First-principles data

Hg3Cu7 (C2/m, no. 12) (uniaxially strained by +1.5% along [001]) was studied in r2SCAN, where its maximum distance from Hg to its first-shell neighbors equals 2.955 Å and its mean transverse normal strain equals -0.576 %. ordered HgTe0.5S0.5 (P1, no. 1) was studied in PBEsol, where its maximum distance from Hg to its first-shell neighbors equals 3.108 Å. Within r2SCAN+rVV10, HgSnS (Cmcm, no. 63) (under 1.5 GPa) is found to have a maximum distance from Hg to its first-shell neighbors of 2.911 Å and a ΔV/V of -5.104 %. ordered Cd0.4Hg0.6S0.4Te0.6 (Imm2, no. 44) (under 6 GPa) was studied in r2SCAN, where its maximum distance from Hg to its first-shell neighbors equals 3.046 Å and its ΔV/V equals -8.512 %.